We ran r2SCAN on the (100) Ba3N2Sn2 surface [P2_1/m] and found that its vacuum work function is 3.24 eV.

When Mg2CdZn2Se5 [I-4m2] is calculated with r2SCAN, the a-axis lattice thermal conductivity at 300 K (r2SCAN, phonon BTE) is 8.47 W m⁻¹ K⁻¹, the phonon thermal conductivity along b at 300 K from r²SCAN Boltzmann transport calculations is 8.47 W m⁻¹ K⁻¹, the κ_L along c at 300 K (r2SCAN-BTE) is 4.55 W m⁻¹ K⁻¹, the phonon mean free path at which the normalized cumulative κ_L reaches 0.5 (BTE with r2SCAN, T = 300 K) is 62.9 nm, the direction-averaged phonon thermal conductivity of the isotopically pure crystal at 300 K from the Boltzmann transport equation with r2SCAN is 7.47 W m⁻¹ K⁻¹ and the proportion of heat-carrying phonon scattering due to four-phonon interactions in an r2SCAN BTE calculation at 300 K is 18.0 %.

When Sn3SrTe4 [P4/mmm] is calculated with r²SCAN+rVV10 with independent particles and HSE06's gap, the spread in the absorption edge across light polarizations is 0.09 eV, the independent-particle electronic dielectric constant is 27.50, the photovoltaic efficiency limit for an absorber thickness of 500 nm is 14.7 % and the absorption coefficient at 589 nm is 100.12 per μm.

When ErMnNi4 [F-43m] is calculated with r2SCAN, the mean atomic volume is 13.4 Å3/atom.

As measured, MoB (I41/amd) has a resistivity of 45 μΩ cm (α, tetragonal). When MoB [I41/amd] is calculated with r2SCAN, the intrinsic resistivity at 300 K is 13.3 micro-ohm cm.

We ran G0W0@r²SCAN (with r²SCAN's spin-orbit coupling added) on rock-salt CaTe [Fm-3m] and found that its calculated E_g^dir (G0W0+SOC) is 4.14 eV and its calculated energy difference between the lowest direct and fundamental quasiparticle gaps (G₀W₀ including spin–orbit coupling) is 1.23 eV.

When the (11-1) BNa3P2 surface [P2_1/c] is calculated with r2SCAN, the surface energy γ is 0.36 J/m2.

When Pb2PoTe [R-3m] is calculated with r²SCAN+rVV10, the bulk modulus B is 44 GPa.

We ran DD-r²SCANH with spin-orbit coupling on Ge2MgO5 [Cmcm] and found that its calculated band gap E_g is 5.86 eV.

When Ga2Ti5N3 [R-3m] is calculated with r²SCAN+DMFT at 600 K with no U on the anions, paramagnetic, from the conductivity under 0.5 eV, the plasma energy from the DMFT conductivity integrated up to 0.5 eV is 3.79 eV.

When BCuSSe [Cc] (temperature: 600, bands: hse06, carriers: holes, doping: 19) is calculated with AMSET without the carriers' screening of phonons (r²SCAN's bands fitted to HSE06's, with spin-orbit coupling), the μ_h (AMSET, 600 K) is 124 cm²/Vs, the AMSET hole mobility along the second-best axis at 600 K is 77 cm²/Vs, the Fröhlich scattering fraction for holes in the impurity-free crystal at 600 K is 94 %, the hole POP scattering rate at 600 K (undoped crystal) is 26.0 per ps, the hole mobility at p = 10¹⁹ cm⁻³ and 600 K (AMSET) is 57 cm²/Vs and the σ (p = 10¹⁹ cm⁻³, 600 K, AMSET) is 92 S/cm.

We ran Boltzmann equation in r²SCAN, with N's mass set to 56 on Hf2InN [P6_3/mmc] (temperature: 300, mass of: N, mass: 56.0) (remark: without scattering by electrons; metallic, and in good metals electrons carry most of the heat; the lattice part leaves out scattering by electrons, so may be too high) and found that its Tr(κ_ph)/3 at T = 300 K from the phonon Boltzmann equation at the r2SCAN level, with one atomic species assigned a different mass is 13.77 W m⁻¹ K⁻¹, its phonon thermal conductivity κ_ph in the highest-κ direction at 300 K, from the Boltzmann equation with r2SCAN and a modified mass for one element is 16.30 W m⁻¹ K⁻¹, its minimum over directions of the lattice thermal conductivity κ_l at 300 K from r2SCAN Boltzmann transport with mass substitution on one element is 8.71 W m⁻¹ K⁻¹, its ratio of maximum to minimum directional lattice thermal conductivity at 300 K from the Boltzmann transport equation with r2SCAN and an altered atomic mass for one element is 1.87, its isotopically pure average lattice thermal conductivity at 300 K (r2SCAN, BTE, one element's mass changed) is 13.96 W m⁻¹ K⁻¹ and its κ_L along a at 300 K (BTE, r2SCAN, one element's mass modified) is 16.30 W m⁻¹ K⁻¹.

When KSc(SO4)2 [C2/m] is calculated with r²SCAN+rVV10, the mean atomic volume is 14.3 Å3/atom.

When Hf2Zr3N4 [P-3m1] is calculated with r²SCAN, at 300 K with vibrations, the phonon-corrected volume V at 300 K from the r2SCAN meta-GGA is 13.35 Å3/atom.

When Y3InS6 [Pnnm] is calculated with r2SCAN, the volumetric mass density is 4.45 g cm⁻³, the E_compound − E_competing phases is 12 meV/atom and the cohesive energy E_c is 5.24 eV/atom.

We ran evGW0 from r²SCAN on ZnInON [Pca21] and found that its evGW0 direct band gap is 1.42 eV.